Computed values

With PBEsol, we obtain for Cd-site Ga in CdSnO3 (R32) (substitution level 1/6) a unit-cell edge length a of 5.529 Å, a unit-cell parameter c of 14.45 Å, an average of the 6 shortest interatomic distances from the doping site of 2.095 Å and a volumetric strain based on volume per atom of -1.598 %.

Calculations on Ga4Al3BN4As4 (P3m1) with PET-OMat-S (machine-learned potential) yield a Voigt–Reuss–Hill shear modulus of 52.02 GPa, a polycrystalline Young's modulus (Hill) of 131.9 GPa, an elastic modulus C11 of 154.2 GPa, an elastic modulus C12 of 61.23 GPa, an elastic modulus C13 of 52.77 GPa and an elastic modulus C33 of 217.6 GPa.

Calculations on CuAu-ordered InGaP2 (P-4m2) with PBEsol yield a calculated maximum gap around the Fermi energy of 0.899 eV and a calculated energy gap between occupied and unoccupied states of 0.899 eV. When Ga0.5In0.5P (alloy, F-43m) is measured, the band gap is 1.98 eV.

With PBE, we obtain for the (11-20) surface of TaNbC2 (P-6m2) (5.6 Å film) an average DOS within approximately ±0.2 eV of the Fermi level of 0.266 states/eV per atom.

Calculations on the (1 0 0) face of Ag2AlGaAs2I2 (C2) (12.3 Å thick layer) with PBEsol+D3 yield an E_vac − E_CBM of 3.98 eV.

Calculations on Ga-site Fe (site 2 of 4) in InGa4AlN6 (P3m1) (doped with 25% iron) with PBE+U (remark: doubtful: the moment doesn't fit the electron count, so bands are partly filled on this k-mesh) yield a total spin magnetic moment of the cell of 4.803 Bohr magnetons and a maximum local spin moment of 3.661 Bohr magnetons.

With MACE-MPA-0 (machine-learned potential), we obtain for Ga2AlAs3 (Cm) an E_form of -0.40 eV per atom.

Calculations on a neutral native Nb interstitial in YGe2NbO8 (I-4) (24-atom supercell, elemental reference states) with vdW-DF-cx (remark: doubtful: it includes the strain energy of another functional's geometry) yield an energy of formation of 3.51 eV.

Calculations on the (0 0 1) face of PdSeS (P21/c) (5.8 Å thick layer) with PBEsol yield an E_vac − E_CBM of 4.67 eV.

With r2SCAN, we obtain for the (11-20) face of MgScGaO4 (R3m) (6.6 Å thick layer) an E_vac − E_CBM of 2.32 eV.

With PBE, we obtain for WAlBi (I4mm) an incompressibility of 121 GPa.

With PBEsol, we obtain for Cd4HgTe3Se2 (Imm2) an atomic volume of 31.8 A^3/atom.

Calculations on NiH (Fm-3m) with PBEsol yield an average DOS within approximately ±0.4 eV of the Fermi level of 0.485 states/eV per atom.

Calculations on O-site As in SiGeN2O (P21) (doped with 16.7% arsenic) with SCAN yield a calculated maximum gap around the Fermi energy of 1.987 eV and a calculated energy gap between occupied and unoccupied states of 1.352 eV.

Calculations on AgCuIn4 (I422) with PBEsol yield an average DOS within approximately ±0.4 eV of the Fermi level of 0.373 states/eV per atom.

With PET-OMAD-S (machine-learned potential), we obtain for AlGa3P2As2 (Pm) an incompressibility of 72 GPa.

With PBE, we obtain for HfSn2GeO8 (Immm) a hole effective mass m_h* harmonically averaged over directions of 1.611 mₑ.

Calculations on IrPdSi2 (Pmn21) with r2SCAN yield an average DOS within approximately ±0.4 eV of the Fermi level of 0.173 states/eV per atom.

Calculations on an isolated sheet of ZrSeS2 (Pm) (layer number N = 1) with LDA (remark: doubtful) yield an ionisation energy of 5.85 eV.

With rVV10, we obtain for InGaSe2 (R3m) an atomic volume of 28.0 A^3/atom.

Calculations on the (0 0 1) face of rocksalt HfC (Fm-3m) (11.5 Å thick layer) with r2SCAN (remark: doubtful: it includes the strain energy of another functional's geometry) yield a specific surface energy of 1.87 J/m^2. As measured, HfC (phase not stated) has a mean surface energy of 1.825 J/m² (1773 K, multiphase equilibrium).

Calculations on TiV3O8 (P2/m) with PBE yield an atomic volume of 10.2 A^3/atom.

Calculations on N-site O in Al3NP2 (C222) (substitution level 1/4) with r2SCAN (remark: doubtful: it includes the strain energy of another functional's geometry) yield a substitution energy of -1.14 eV.

With PBEsol, we obtain for a neutral Ge-site vacancy in Ti5Ge3 (P63/mcm) (germanium-rich, 32 atoms/cell) an energy of formation of 4.19 eV.

Calculations on Al8P4Sb3As (R3m) with PBEsol yield an atomic volume of 23.9 A^3/atom.

Calculations on the (0 1 0) face of FeCoB (Ima2) (10.0 Å thick layer) with PBEsol yield a mean nearest-neighbour distance of 2.039 Å, a film thickness t from the outermost nuclear positions of 9.011 Å and a separation of the closest pair of atoms of 1.842 Å.

With PBEsol, we obtain for the (110) surface of rock-salt ZrN (Fm-3m) (9.8 Å film) a work function of 2.77 eV. Experiment gives ZrN (Fm-3m) a work function of 3.9 eV.

With r2SCAN, we obtain for a neutral Ti-site vacancy in L12 TiRh3 (supercell of 32 atoms) an average nearest-neighbor outward relaxation at the defect site of -0.021 Å and a maximum atomic displacement in the host lattice of 0.021 Å.

Calculations on MnO (R-3m) (+4.5% biaxial strain in the (0001) plane) with HSE03 yield a calculated maximum gap around the Fermi energy of 2.426 eV, a calculated energy gap between occupied and unoccupied states of 2.426 eV and a maximum local spin moment of 4.291 Bohr magnetons. Experimentally, unstrained MnO (Fm-3m) has a band gap of 3.6 eV (298 K). Experimentally, unstrained MnO (NaCl type, rhombohedrally distorted, R-3m) has an ordered moment of 4.7 μB (for Mn).

Calculations on CaCdGeP2 (P63mc) with MACE-MPA-0+D3(BJ) (machine-learned potential) yield an atomic volume of 22.7 A^3/atom.

Calculations on an isolated sheet of AlGaTeSe with PBE (remark: doubtful) yield an E_vac − E_CBM of 3.66 eV.

Calculations on the (0 0 1) face of YSc4N5 (I4/m) (9.1 Å thick layer) with LDA yield an ionisation energy of 3.77 eV.